Calculated properties

* alluaudite-type Na2MnFe2(PO4)3: r2SCAN+U largest local moment 4.30 Bohr magnetons, Js 0.00 T, energy advantage of parallel spin alignment over the best alternative arrangement -6 meV per magnetic atom
* Ta2Fe6C (I4/mmm): DFT (r2SCAN) self-consistent anisotropy field Ba at the r2SCAN level -14.1 T, hardness parameter κ from self-consistent r2SCAN calculations 0.00, upper bound on the magnetic energy product calculated self-consistently with r²SCAN 0 kJ/m³, magnetization μ_0M (r2SCAN) 1.44 T
* monoclinic InSe (C2/m): G₀W₀@r2SCAN (with r2SCAN's spin-orbit coupling added) calculated spin-orbit-corrected G0W0 minimum direct gap 2.04 eV, calculated energy difference between the lowest direct and fundamental quasiparticle gaps (G₀W₀ including spin–orbit coupling) 0.33 eV
* FeNbTe2 (Pmna): DFT (r2SCAN) mass density 6.78 g/cm^3, energy above the lowest-energy combination of other phases 58 meV atom⁻¹, atomization energy per atom 4.26 eV atom⁻¹, DOS at the Fermi level 0.37 per eV per atom
* Ru3O4 (C222_1): DFT (r2SCAN) largest local moment 0.77 Bohr magnetons, Js 0.00 T, Fermi-level spin polarization magnitude 0.00 %
* Mn3CoSb5 (Cmc2_1): r2SCAN+rVV10 largest local moment 3.63 Bohr magnetons, Js 0.64 T, Fermi-level spin polarization magnitude 10 %, energy advantage of parallel spin alignment over the best alternative arrangement 5 meV per magnetic atom
* MgZrWN4 (P4_122), spin polarization neglected: DFT (r2SCAN) E_form -1.1 eV atom⁻¹
* CdFe4V2O12 (R3m): r2SCAN+U V/N 12 Å³ per atom
* BaMg3O4 (Pmn21): DFT (r2SCAN) V/N 13 Å³ per atom
* BaCo2GeO6 (Pbcm): r2SCAN+U magnetic moment 0.0 μ_B/atom
* Mn3WO6 (R3), (10-17) surface: r2SCAN+U E_surf 0.9 J/m²
* Ga2HfTaN5 (Pmc2_1): DFT (r2SCAN) magnetic moment 0.0 μ_B/atom
* Fr2SbH (Pnma): r2SCAN+rVV10 magnetic moment 0.0 μ_B/atom
* Ta2NbO8 (P-1): DFT (r2SCAN) magnetic moment 0.0 μ_B/atom
* Ge5Te3 (P2_1/m): r2SCAN+rVV10 V/N 27 Å³ per atom
* Cr3Zn3C (Fd-3m), double counting: fixed, bands: pbesol, kelvin: 600: PBEsol+DMFT at 600 K with a fixed double counting, paramagnetic paramagnetic DMFT band gap 0.0 eV, DMFT long-time local moment along one axis in the paramagnetic state, maximum over sites 1.46 Bohr magnetons, largest DMFT instantaneous on-site magnetic moment (z component) 2.50 Bohr magnetons